{"compound": "SiSeS", "space_group": "Cmmm", "system": "at 300 K", "method": "r2SCAN+rVV10", "lattice thermal conductivity within one 100 nm grain (a) [W/(m K)]": 0.77, "lattice thermal conductivity within one 100 nm grain (b) [W/(m K)]": 0.55, "lattice thermal conductivity within one 100 nm grain (c) [W/(m K)]": 16}
{"compound": "MgNiPdO4", "space_group": "Imma", "system": "at 600 K", "method": "r2SCAN+U", "frequency below which heat is carried in 100 nm grains (50%) [cm-1]": 97, "frequency below which heat is carried in 100 nm grains (90%) [cm-1]": 238}